Simulation summary

According to PBEsol ΔSCF on r²SCAN+rVV10 geometries, a surface O atom (bonded to 2 Si, and to Zr of the adsorbate; 1.2 Å below the adsorbate-free surface's top heavy atom; one of 2 alike) beside intact adsorbed Zr(NMe2)4 on amorphous SiO<sub>2</sub> bearing 4.1 OH groups per square nanometer (adsorbed at an areal density of 0.69/nm²) (remark: its lab check passed, but had no case like this; one small patch, and a learned potential made the glass; the surface is metastable, as it has a lower form; at best metastable, as a reacted form is lower) has an O 1s core ionization energy (relative to the vacuum level of the surface with no adsorbate, calibrated using one experimental peak) of 537.51 eV and an O 1s BE shift from the substrate signal of -0.65 eV.